Simulation summary

Cs1 F6 Hg1 Zn1 in Imma
functional: DFT-r2SCAN
zz component of the Hg electric-field-gradient tensor in its principal axis system: -6.33 ×10²¹ V/m²
(V_xx − V_yy)/V_zz at the Hg site: 0.90

Co3 Mn1 Pt12 in P4/mmm
functional: r²SCAN + SOC
m_L(Mn) with spins along the c direction: 0.022 μB
m_orb(Mn) for M ∥ [110]: 0.028 μB

dwornikite (NiSO4·H2O), at 300 K
functional: r²SCAN+U
lattice thermal conductivity along the a axis: 6.8 W/m-K
lattice thermal conductivity along the b axis: 5.9 W/m-K
lattice thermal conductivity along the c axis: 5.8 W/m-K

Au1 K2 S4 V1 in Fddd
functional: r²SCAN+rVV10
magnitude of e²qQ/h at the Au site: 204 MHz
highest-frequency Au NQR line: 103 MHz
(V_xx − V_yy)/V_zz at the V site: 0.54

Fe1 Mo1 O7 V1 in P-1, at 300 K
functional: r²SCAN+U
50% thermal conductivity accumulation frequency: 81 1/cm

Al2 Ca6 O1 in C2/m
functional: DFT-r2SCAN
plasma energy: 0.79 eV
√⟨v_F²⟩: 2.54 ×10⁵ m/s
ρ_0 × λ: 229 ×10⁻¹⁶ Ω m²
lowest plasma frequency ω_p: 0.71 eV
maximum plasma frequency: 0.91 eV
best-axis ρλ: 161 ×10⁻¹⁶ Ω m²

O8 Pt1 Rb1 S2 in P-1
functional: DFT-r2SCAN
rubidium phonon band centre: 71 1/cm
platinum phonon band centre: 147 1/cm
sulfur phonon band centre: 645 1/cm
oxygen phonon band centre: 513 1/cm

Cs2 Fe1 O4 Tl1 in I-4
functional: r²SCAN + SOC
m_L(Fe) with spins along the c direction: 0.010 μB
orbital contribution to the Fe magnetic moment with spins oriented along the a axis: 0.013 μB